Simulation summary

* Fe8Co2Ga in C2/m, (100) face: r2SCAN surface energy σ 2.27 J/m^2
* Zr3SnN in Pm-3m: r2SCAN (remark: the magnetic order is undecided) net spin moment 0.38 Bohr magnetons per atom
* Cu2ZnGeTe3S in Cm: HSE06 volume 25.1 Å³/atom
* SrCo2Ga3 in P6/mmm: r2SCAN net spin moment 0.00 Bohr magnetons per atom
* Nb2Cr2C3 in C2/m: r2SCAN ρ_calc 6.90 g/cm^3
* Ti3Sb in Pm-3n: PBEsol G-modulus 30 GPa, Young's modulus 83 GPa
* Hg3AsF6 in P-31m, (2-1-11) face: r2SCAN+rVV10 E_vac − E_F 5.23 eV
* Ta2NiAs in P21/m: r2SCAN intermediate principal plasma energy normalized to the largest 0.85, fraction of incident solar radiation absorbed by a flat surface 47 %, visible light transmittance of a film 200 nm thick 0.00 %, negative of the ratio of the real to the imaginary part of the permittivity at 555 nm 0.00, 555 nm reflectivity 49 %, reflectance difference between polarizations at 555 nm 4 points
* Mg2HgZn2Se5 in Cmc21, temperature: 600, bands: hse06, carriers: holes, doping: 19: r2SCAN's bands fitted to HSE06's (with spin-orbit coupling) HSE06 band gap of the underlying bands, including spin–orbit coupling 2.09 eV
* BeCr2O4 (beryllium chromite) in Pnma, temperature: 300: PBEsol PBEsol-BTE ratio of four-phonon to total scattering for heat-transporting modes at T = 300 K 3.1 %, Λ_50 (PBEsol phonon BTE, 300 K) 122.1 nm
* alpha-copper(II) orthovanadate: harmonic phonons in HSE06 (with PBEsol+U's Born charges) ⟨ω_ph⟩ (HSE06) 392 cm-1, harmonic ZPVE at the HSE06 level 72.9 meV per atom, phonon ω_min over cell-doubling q (HSE06, < 0 if imaginary) 29 cm-1, highest HSE06 phonon frequency 1012 cm-1, ⟨F⟩_O (HSE06) 263 N/m, centroid of the O partial phonon DOS (HSE06) 457 cm-1
* Ag2GeSe2S in Cmc21: HSE06+D3 calculated E_g (direct) 1.46 eV, ρ_calc 5.66 g/cm^3, energy relative to the most stable decomposition products 33 meV per atom